Computed values

[PBEsol + non-self-consistent spin-orbit coupling on rescaled r2SCAN geometries] Mo3Al (space group Pm-3n), free-standing 0.61 nm thick (110) film, 7 atomic layers, both faces Mo-terminated and cut 0.87 Å above the next Al layer, 300 K, current along [1-10] (remark: not checked against measurements; functionals differ widely on its moments): ballistic-limit G/W = 4.16 G₀/nm, ballistic conductance normalised to cross-sectional area = 0.529 ×10¹⁵ S/m², ballistic conductance per unit area normalised by its bulk value = 1.10, conductivity ratio σ/σ_bulk assuming equal, constant relaxation times = 0.370
[PBEsol + non-self-consistent spin-orbit coupling on rescaled r2SCAN geometries] OsSi (space group Pm-3m, no. 221), suspended (100)-oriented film, 3.09 nm in thickness,, 21 atomic layers, both faces Si-terminated, 300 K, current along [010] (remark: not checked against measurements; functionals differ widely on its moments; run without spin, though it may be magnetic): ballistic-limit G/W (chemical potential shift Δμ = -0.2 eV) = 20.1 G₀/nm, ballistic-limit G/W (chemical potential shift Δμ = -0.1 eV) = 19.0 G₀/nm, ballistic-limit G/W (chemical potential shift Δμ = +0.1 eV) = 16.9 G₀/nm, ballistic-limit G/W (chemical potential shift Δμ = +0.2 eV) = 15.8 G₀/nm